First-principles data

formula  system  functional  remark  binding energy of the reactant to the surface (negative if bound) [eV]  product energy minus the sum of the isolated reactant energies [eV]
amorphous SiO2 slab carrying 4.1 F atoms per nm² of surface  etch step (*O)2SiF2 + CH3F(g) → (*O)SiF3 + *OCH3 (CH3F breaking the Si-O back bond; once the site has reacted with 1 HF), at the Si that starts bonded to F at 1.56, F at 1.57, O at 1.60 and O at 1.60 Å, whose 1.60 Å bond breaks, 1.45 nm² cell  HSE06-D3(BJ)//r2SCAN+rVV10 with a CCSD(T) cluster correction  not checked against measurements; one patch of a glass that a learned potential made; one site of one small amorphous model; the surface is metastable, as it has a lower form  -0.28  -0.43